First-principles data

GFN1-xTB (tight binding) predicts that ordered Sn₀.₂Si₀.₈C in I4̄, tetragonal has a polycrystalline transverse sound velocity of 5.370 km/s and a Debye temperature from elastic wave velocities of 783.6 K. GFN1-xTB (tight binding) predicts that Ge₂Si in Pmn2₁, orthorhombic has a polycrystalline transverse sound velocity of 3.016 km/s and a Debye temperature from elastic wave velocities of 349.3 K. rigid-ion Morse (force field) predicts that ordered SrZr₀.₅Ti₀.₅O₃ in P4/mcc, tetragonal has a polycrystalline transverse sound velocity of 4.277 km/s and a Debye temperature from elastic wave velocities of 599.3 K. PBE predicts that CGePbSn in Pmm2, orthorhombic has a polycrystalline transverse sound velocity of 1.634 km/s and a Debye temperature from elastic wave velocities of 188.3 K. PBE gives CLiNi₃ in Pm3̄m, cubic a polycrystalline transverse sound velocity of 2.883 km/s and a Debye temperature from elastic wave velocities of 439.7 K. PBEsol gives ordered Al₀.₅Ga₀.₅PS₄ in C2, monoclinic a polycrystalline transverse sound velocity of 2.529 km/s and a Debye temperature from elastic wave velocities of 298.1 K. PBEsol gives C₅Si in P3̄m1, trigonal a polycrystalline transverse sound velocity of 9.379 km/s and a Debye temperature from elastic wave velocities of 1589 K. PBE gives C₆Si₅Sn in P3m1, trigonal a polycrystalline transverse sound velocity of 6.219 km/s and a Debye temperature from elastic wave velocities of 906.0 K.